crystal  symmetry  experimental value  theory  calculated band gap [eV]
monoclinic NiPbNa2O4  C2/c  -  r2SCAN+U  1.26
tetragonal AlZnHgCuTe4  I-4  -  an optimally tuned hybrid with spin-orbit coupling  1.52
wurtzite-derived TiZnN2  -  -  HSE06  3.55
rhombohedral RuTl4F6  R-3c  -  HSE06  1.90
tetragonal Al2Zn2Ag5Ru6Ge3  P4/mmm  -  r²SCAN  0.00
Mg2Re2Te5  R-3  -  r²SCAN  1.02
tetragonal BeZn3Se4  I-42m  -  r2SCAN+rVV10  2.48
defect chalcopyrite Al2CdTe4  -  -  r2SCAN+rVV10  2.22
trigonal Nb6HgS8  P-3  -  r²SCAN  0.00
Sc2S3  Cmc21  Sc2S3 (Fddd): band gap 2.8 eV  DD-r2SCANH  2.31
Zn(NO3)2  R-3  -  HSE06  4.34
orthorhombic ClF3  Pnma  -  HSE06  4.88